MnSnRuO<sub>6</sub> (manganese tin ruthenium oxide) (space group P4<sub>2</sub>nm, tetragonal) by r2SCAN+U -> elastic tensor component C<sub>11</sub> 262 GPa, elastic tensor component C<sub>12</sub> 180 GPa, elastic tensor component C<sub>13</sub> 151 GPa, elastic tensor component C<sub>33</sub> 473 GPa, elastic tensor component C<sub>44</sub> 113 GPa, elastic tensor component C<sub>66</sub> 209 GPa